1. trigonal Ti3FeAl3Si2 in P31m, gallium replacing silicon (Ga(Si)), 1 out of 6: DFT-r2SCAN energy of substitution 0.17 eV
2. trigonal ordered HfS0.4Se1.2Te0.4 in P3m1, arsenic replacing tellurium (As(Te)) (site 1 of 2), 1 out of 6: rVV10 energy of substitution 0.91 eV